Calculated properties

- α-cristobalite SiO2(101) with 4.9 single silanols per nm², band of the bend of OH bonded to Si (mixed with the Si-O stretch of OH bonded to Si; motion of the slab's own bonds; 4 modes per cell) at the reacting site before the step O-H* + HfCp2Cl2 → O-Hf(C5H5)2Cl* + HCl, 1.6 nm² cell: DFT (PBEsol) (remark: not checked against measurements; rough, from few k-points) in-plane IR intensity per cell (x + y) 410 km/mol
- Si-terminated Mo₃Si(110) with 8.9 Si per nm² preadsorbed plus adsorbed atomic Cl, slab area 1.35 × 10⁻¹⁴ cm² per cell: RPBE//rev-vdW-DF2 (remark: the same calculation in rev-vdW-DF2 missed its lab check on clean surfaces) adsorption energy (negative values indicate binding) -3.17 eV, change in E_ads with respect to the pristine surface (positive = less strongly bound) -0.29 eV
- isolated slab with 5 metal-atom layers built from bulk non-polar Pbcn Hf₀.₅Zr₀.₅O₂ in the (111) orientation, orientation referred to a 4.9 × 5.7 × 5.2 Å cell, alternate Hf and Zr planes, in-plane dimensions relaxed with areas kept as cut, clean slab: PBEsol on r²SCAN+rVV10 geometries (remark: not checked against measurements) relative energy of the parent bulk polymorph, referenced to bulk monoclinic P21/c 146.2 meV per cation
- zinc blende gallium(III) phosphide (F4̄3m), V_Ga-Hᵢ, charge -2, C3v symmetry, local vibrational mode: the 2nd highest of 3, a bend or wag of H across its bond to P, 2-fold degenerate: r2SCAN meta-GGA ν_harm 599 cm⁻¹, harmonic vibrational frequency (64-site supercell, single k-point) 634 cm⁻¹, harmonic vibrational frequency of the deuterated defect (H → D) 455 cm⁻¹
- V_O–H complex near the a-Al₂O₃/β-Ga₂O₃(2̄01) interface, 5.0 Å deep in a-Al₂O₃, measured from interface 1: HSE06 hybrid DFT (remark: one site in one model; a lower structure may be missing; not checked against measurements) binding energy (positive if bound) relative to interstitial H 5.3 Å into the amorphous Al2O3 (Fermi level at the CBM of β-Ga2O3) 0.83 eV
- a-In–Ga–Zn–O with cation ratio In:Ga:Zn = 2:1:1, Zn atom (bonded to 4 O; 3.64 Å from the defect) at an O vacancy holding one H (charge -1; as H on metal; the missing O was bonded to 1 In, 1 Ga and 1 Zn; nearest metals Zn at 1.5 Å, Ga at 1.8 Å, In at 2.0 Å, Ga at 2.7 Å and Zn at 3.5 Å): LAK on r²SCAN geometries (remark: such values missed their lab check; a learned potential made the glass; the structure isn't a minimum in HSE06; it may ionize in a larger cell; metals trap two of the electrons, and in HSE06 such forms are almost never as stable as charge +1) ⁶⁷Zn quadrupolar coupling constant C_Q 24.0 MHz
- interstitial Ni atom in Si-rich hydrogenated amorphous silicon nitride (a-SiN:H) containing 13 at.% H, electron chemical potential at midgap: r²SCAN+rVV10 on r²SCAN geometries (remark: not checked against measurements; the glass is a bond-switching model) q of the most stable charge state 0.00 e
- normal Ge-Ge bond close to the Ge(001)/GeO₂ interface in model 2, 0.0 Å into the Ge from interface 1, total charge 0, reaction: Ge-Ge + H2O → Ge-OH + H-Ge: RPBE (remark: one path at one site in one model; the bonds that change differ from those named; not checked against measurements) activation barrier in the forward direction 1.59 eV, reverse reaction barrier 0.90 eV, ΔE = E_final − E_initial 0.69 eV